First-principles data

* Pt-Ni-Cu-Al compound PtNiCuAl<sub>3</sub> in No. 156, neutral antisite Cu on the Pt sublattice (Cu<sub>Pt</sub>), 36-atom supercell, referenced to the pure elements: PBEsol E<sub>form</sub> 1.71 eV
* Ti-Co-Al compound Ti<sub>2</sub>CoAl<sub>3</sub> in No. 194: LDA (remark: doubtful: it includes the strain energy of another functional's geometry) formation energy per atom -0.44 eV atom⁻¹
* calcium nickel germanide CaNiGe in No. 129, Ge-site Ga (Ga<sub>Ge</sub>), 1-in-8 replacement: r2SCAN ΔE<sub>sub</sub> 0.34 eV
* Ni-Fe compound NiFe in No. 129, (100) surface, t<sub>film</sub> = 7.3 Å: vdW-DF-cx D(E) averaged from about 0.2 eV below to about 0.2 eV above E<sub>F</sub> 1.126 states/eV per atom, spin polarization near the Fermi level -62.35 %, highest spin moment of any atom 2.941 Bohr magnetons
* Zr2VTe6 in C2/m, sheet, 1 layer: rVV10 formation energy per atom -0.49 eV atom⁻¹
* InSb<sub>3</sub>STe<sub>5</sub> in No. 8, freestanding sheet, 2L: rVV10 calculated band gap 0.29 eV
* ZrAuIn in F-43m: HSE12s calculated band gap 0.53 eV
* hafnium gallium carbide Hf<sub>5</sub>Ga<sub>2</sub>C<sub>3</sub> in No. 2, neutral Hf vacancy (V<sub>Hf</sub>) (site 3 of 3), 30 atoms/cell: SOGGA D(E) averaged from about 0.4 eV below to about 0.4 eV above E<sub>F</sub> 0.308 states/eV per atom
* W-Rh compound WRh<sub>3</sub> in No. 194, Rh-site Nb (Nb<sub>Rh</sub>), 1-in-18 replacement: LDA D(E) averaged from about 0.4 eV below to about 0.4 eV above E<sub>F</sub> 0.763 states/eV per atom
* Ti-Nb-Ru compound Ti<sub>2</sub>Nb<sub>3</sub>Ru<sub>5</sub> in No. 12, (100) surface, t<sub>film</sub> = 12.9 Å: HSEsol calculated band gap 0.00 eV
* Ti4NiBi2 in I4/mcm, (101) surface, 10.8 Å film: BEEF-vdW net magnetic moment μ 0.10 Bohr magnetons per atom
* SnMgCa<sub>2</sub>BaSiO<sub>8</sub> in No. 143: PBEsol formation energy per atom -2.70 eV atom⁻¹